compound, case, functional, remark, result
clean surface of HfO2 in the amorphous phase, "C atom (in C3H9Si; bonded to 3 H and Si; C-Si 1.85 Å; one of 2 alike) of reacted SiMe3Cl (split into C3H9Si (on O) and Cl (on Hf)), coverage 0.84 × 10¹⁴ cm⁻²", r²SCAN+rVV10, "one small patch, and a learned potential made the glass; other products may be lower", bonded C–H distance 1.09 Å; height above the topmost non-hydrogen atom of the adsorbate-free surface 1.3 Å
bare m-ZrO2(-111) surface, "C atom (bonded to 3 H and Si; one of 3 alike) of intact adsorbed SiHMe3, coverage 0.75 × 10¹⁴ cm⁻²", r²SCAN+rVV10, "at best metastable, as a reacted form is lower", bonded C–H distance 1.09 Å; bonded C–Si distance 1.86 Å; height above the topmost non-hydrogen atom of the adsorbate-free surface 2.9 Å